Computed values

Q: What does DFT-PBE give for the (11-20) facet of PtSeTe (space group P3m1) (film 7.8 angstroms in thickness) (remark: doubtful: it includes the strain energy of another functional's geometry)?
A: The surface formation energy is 0.84 J/m^2.

Task: estimate the PW91 result for EuSe (space group Fm-3m).
Answer: net spin moment 3.48 μ_B/atom
In the lab, it shows a saturation moment per atom of 3.5 μB.